[r2SCAN] RhPTe (P213): mean onsite force constant of the rhodium atoms = 239 N/m, mean onsite force constant of the phosphorus atoms = 193 N/m, mean onsite force constant of the tellurium atoms = 214 N/m
[r2SCAN+rVV10] Al2BiP (I-42d): mean onsite force constant of the aluminum atoms = 144 N/m, mean onsite force constant of the bismuth atoms = 144 N/m, mean onsite force constant of the phosphorus atoms = 175 N/m
[r2SCAN] RhTeY (F-43m): mean onsite force constant of the yttrium atoms = 142 N/m, mean onsite force constant of the rhodium atoms = 96 N/m, mean onsite force constant of the tellurium atoms = 129 N/m
[r2SCAN] CuO4PdZn (Imma): mean onsite force constant of the copper atoms = 221 N/m, mean onsite force constant of the zinc atoms = 147 N/m, mean onsite force constant of the palladium atoms = 600 N/m, mean onsite force constant of the oxygen atoms = 222 N/m
[r2SCAN] Ca3O6Te (R-3): mean onsite force constant of the calcium atoms = 152 N/m, mean onsite force constant of the tellurium atoms = 742 N/m, mean onsite force constant of the oxygen atoms = 203 N/m
[r2SCAN] BaAl4O7 (C2/c): mean onsite force constant of the barium atoms = 103 N/m, mean onsite force constant of the aluminum atoms = 461 N/m, mean onsite force constant of the oxygen atoms = 290 N/m
[r2SCAN] Suzuki phase CdCl8Na6: mean onsite force constant of the sodium atoms = 35 N/m, mean onsite force constant of the cadmium atoms = 92 N/m, mean onsite force constant of the chlorine atoms = 49 N/m
[r2SCAN] MnS6ScY2 (P2_1/c): mean onsite force constant of the yttrium atoms = 112 N/m, mean onsite force constant of the manganese atoms = 135 N/m, mean onsite force constant of the scandium atoms = 141 N/m, mean onsite force constant of the sulfur atoms = 113 N/m
[r2SCAN] Nb3Si2 (P4/mbm): mean onsite force constant of the niobium atoms = 201 N/m, mean onsite force constant of the silicon atoms = 215 N/m
[r2SCAN] jeppeite (K2O13Ti6): mean onsite force constant of the potassium atoms = 45 N/m, mean onsite force constant of the titanium atoms = 376 N/m, mean onsite force constant of the oxygen atoms = 214 N/m
[r2SCAN] AsLaS (Pnma): mean onsite force constant of the lanthanum atoms = 127 N/m, mean onsite force constant of the arsenic atoms = 96 N/m, mean onsite force constant of the sulfur atoms = 97 N/m
[r2SCAN] Sr3Mo2N6 (Imm2): mean onsite force constant of the strontium atoms = 109 N/m, mean onsite force constant of the molybdenum atoms = 653 N/m, mean onsite force constant of the nitrogen atoms = 229 N/m
[r2SCAN] Al4CN2O (I-42m): mean onsite force constant of the aluminum atoms = 319 N/m, mean onsite force constant of the carbon atoms = 400 N/m, mean onsite force constant of the oxygen atoms = 200 N/m, mean onsite force constant of the nitrogen atoms = 329 N/m
[r2SCAN] FeB-type BHf (Pnma): mean onsite force constant of the hafnium atoms = 243 N/m, mean onsite force constant of the boron atoms = 176 N/m
[r2SCAN] O9P2Th2 (Cmce): mean onsite force constant of the thorium atoms = 329 N/m, mean onsite force constant of the phosphorus atoms = 1004 N/m, mean onsite force constant of the oxygen atoms = 303 N/m
[r2SCAN] O12Pb4Ti3Zr (I4mm): mean onsite force constant of the lead atoms = 98 N/m, mean onsite force constant of the zirconium atoms = 363 N/m, mean onsite force constant of the titanium atoms = 373 N/m, mean onsite force constant of the oxygen atoms = 169 N/m